ThIr3B2 in P6/mmm, No. 191 by r2SCAN meta-GGA → ΔEf -0.7 eV/atom